First-principles data

We ran PBEsol on molybdenum substituting for gallium (Mo_Ga) in alpha-Ga₂O₃ (charge state +3) and found that its Mo self-force constant along the softest principal axis is 31.9 eV/Å², its middle eigenvalue of the on-site force-constant matrix of Mo is 40.2 eV/Å² and its on-site spring constant k_max of molybdenum in the direction of greatest stiffness is 40.2 eV/Å². When interstitial Mo in zinc-blende GaAs (F-43m) (neutral) is calculated with r2SCAN, the diagonal element of the isotropic on-site force-constant matrix of Mo is 11.0 eV/Å². When the molybdenum interstitial (Moᵢ) in AlN (charge-neutral) is calculated with r2SCAN, the Mo self-force constant along the softest principal axis is 29.0 eV/Å², the middle eigenvalue of the on-site force-constant matrix of Mo is 51.8 eV/Å² and the on-site spring constant k_max of molybdenum in the direction of greatest stiffness is 51.8 eV/Å². When Mo on In's site in bixbyite In2O3 (Ia-3) (C2-symmetric In site, charge +3) is calculated with r2SCAN, the Mo self-force constant along the softest principal axis is 32.1 eV/Å², the middle eigenvalue of the on-site force-constant matrix of Mo is 37.0 eV/Å² and the on-site spring constant k_max of molybdenum in the direction of greatest stiffness is 44.1 eV/Å². When substitutional molybdenum (Mo_Ge) in Ge (neutral defect with 2 unpaired electrons) is calculated with HSE06 (remark: from a small supercell, whose images affect the defect strongly), the diagonal element of the isotropic on-site force-constant matrix of Mo is 13.2 eV/Å². We ran HSE06 on molybdenum substituting for silicon (Mo_Si) in 4H-SiC (4H, Si(k) site, q = +2) (remark: from a small supercell, whose images affect the defect strongly) and found that its Mo self-force constant along the softest principal axis is 29.9 eV/Å², its middle eigenvalue of the on-site force-constant matrix of Mo is 36.3 eV/Å² and its on-site spring constant k_max of molybdenum in the direction of greatest stiffness is 36.3 eV/Å². We ran HSE06 on Mo on B's site in BN (F-43m) (charge +1, 2 unpaired electrons) (remark: from a small supercell, whose images affect the defect strongly) and found that its diagonal element of the isotropic on-site force-constant matrix of Mo is 38.0 eV/Å².